[DFT-HSE06] YCu2Si (space group P63/mmc, hexagonal): formation energy per atom = -0.47 eV atom⁻¹
[MACE-MPA-0+D3(BJ) (machine-learned potential)] CsTiO6I (space group P312, trigonal): formation energy per atom = -1.78 eV atom⁻¹
[DFT-HSE06] Rb2SnCl2I4 (space group C2/m, monoclinic): formation energy per atom = -1.22 eV atom⁻¹
[DFT-HSE06] Sn3SSe2 (space group C2/c, monoclinic) (remark: doubtful: it includes the strain energy of another functional's geometry): formation energy per atom = -0.36 eV atom⁻¹
[DFT-HSE06] La3Lu3Bi2O6 (space group Cm, monoclinic): formation energy per atom = -2.85 eV atom⁻¹
[DFT (LDA)] Au2CdSnS4 (space group I-42m, tetragonal): formation energy per atom = -0.28 eV atom⁻¹
[DFT-HSE06] Pd5AgSe (space group P4/mmm, tetragonal): formation energy per atom = -0.26 eV atom⁻¹
[DFT (LDA)] Ba2AlTaO6 (space group Fm-3m, cubic): formation energy per atom = -3.40 eV atom⁻¹
[WC] Sr3Mg2Cu2As4 (space group P-3m1, trigonal) (remark: doubtful: it includes the strain energy of another functional's geometry): formation energy per atom = -0.88 eV atom⁻¹
[DFT-PBEsol] B82-Zr2Al: formation energy per atom = -0.37 eV atom⁻¹
[DFT-PBEsol] BaSr2InO (space group P4/mmm, tetragonal): formation energy per atom = -1.31 eV atom⁻¹
[DFT-PBEsol] La6Al2NO (space group Fm-3m): formation energy per atom = -1.12 eV atom⁻¹
[LAK] Zn2Pb2Bi3As (space group C2, monoclinic) (remark: doubtful: it includes the strain energy of another functional's geometry): formation energy per atom = 0.02 eV atom⁻¹
[PET-OMAD-S (machine-learned potential)] RbP3 (space group I4/mcm): formation energy per atom = 0.17 eV atom⁻¹
[DFT-r2SCAN] MgAl2O4 spinel: formation energy per atom = -3.26 eV atom⁻¹ [expt.: formation enthalpy -2300.3 kJ/mol, or -3.4059 eV/atom (spinel, 298 K)]
[DFT (LDA)] TaNbAsP (space group Cm, monoclinic): formation energy per atom = -0.88 eV atom⁻¹
[DFT (LDA)] LuCu4In (space group F-43m, cubic): formation energy per atom = -0.32 eV atom⁻¹
[PET-MAD-S 1.6 (machine-learned potential)] CsLi2Bi (space group Pmmn, orthorhombic): formation energy per atom = -0.62 eV atom⁻¹
[DFT-PBEsol] InAsO4 (space group I41/a, tetragonal): formation energy per atom = -1.45 eV atom⁻¹ [expt.: InAsO4 (phase not stated): formation enthalpy -233.8 kcal/mol (298 K)]
[N12] PdCuIn4 (space group P4/mmm, tetragonal): formation energy per atom = -0.16 eV atom⁻¹
[vdW-DF-cx] ScAl2Si2 (space group P-3m1) (remark: doubtful: it includes the strain energy of another functional's geometry): formation energy per atom = -0.33 eV atom⁻¹
[DFT-r2SCAN] SrSn2Te3 (space group P-3m1, trigonal): formation energy per atom = -0.81 eV atom⁻¹
[rSCAN] Ag3Al2GaSe6 (space group P31m, trigonal) (remark: doubtful: it includes the strain energy of another functional's geometry): formation energy per atom = -0.56 eV atom⁻¹
[DFT-PBEsol] Hf3Ga (space group Pm-3n, cubic): formation energy per atom = -0.23 eV atom⁻¹